Ba$_{2}$BN$_{2}$F in Pnma
functional: r2SCAN meta-GGA
energy above the ground-state hull: 0.0 meV/atom
E$_{coh}$ per atom: 5.42 eV atom⁻¹
density: 4.71 g/cm3

Cr$_{2}$AlScO$_{6}$ in R3, at 600 K
functional: r2SCAN+U
phonon thermal conductivity: 9.1 W/mK
phonon thermal conductivity of the isotopically pure crystal: 9.1 W/mK
phonon thermal conductivity κ$_{ph}$ in grains of size 100 nm: 6.5 W/mK
thermal diffusivity due to phonons: 2.4 mm²/s
constant-volume volumetric heat capacity ρc_v: 3.81 MJ/(m³ K)
specific-heat-weighted anharmonic phonon linewidth in percent of frequency: 2.0

Sn$_{2}$Se$_{3}$ (tin sesquiselenide) in P$\bar{3}$m1
functional: PBEsol + SOC
high-energy cut-off of the phonon spectrum: 25 meV

β-mercuric iodate
functional: r2SCAN meta-GGA
powder SHG coefficient: 6.33 pm/V
maximum second-order NLO coefficient d for co-polarized fundamental and SH waves: 9.31 pm/V
nonlinear optical Miller delta δ$_{M}$: 0.148 pm/V

wurtzite GeSi in P63mc
functional: r2SCAN meta-GGA
rms thermal displacement of Ge atoms parallel to c at 298 K: 0.076 Å
u$_{rms}$,⊥c(Ge, 298 K): 0.079 Å
rms thermal displacement of Si atoms parallel to c at 298 K: 0.077 Å
u$_{rms}$,⊥c(Si, 298 K): 0.080 Å

Y(BH4)3 in Fm-3c
functional: r2SCAN meta-GGA
calculated minimum direct band gap: 5.07 eV

ferroelectric lithium tantalate
functional: HSE06 hybrid DFT
electronic dielectric constant: 4.33
optical refractive index: 2.08
birefringence: 0.002
electronic zero-frequency reflectivity R(0): 0.123
electronic contribution to the polarizability: 6.60 Å³ per formula unit
experiment: electronic permittivity = 4.53 (single crystal, along c, 300 K, infrared reflectivity fit), refractive index = 2.18, size of the birefringence = 0.002 (stoichiometric composition)

Ru$_{2}$SrP$_{2}$ in I4/mmm
functional: r2SCAN meta-GGA
calculated bandgap: 0.0 eV